First-principles data

compound; space group; case; method; minimum Si–C distance at maximum stress among atoms that are neighbors in the unstrained crystal [angstrom]; longest Si-C distance at maximum stress among pairs that are neighbours in the undeformed lattice [angstrom]
SiC; P6_3mc; WZ, [10-10] tension, other σij = 0; r2SCAN meta-GGA; 1.89; 2.21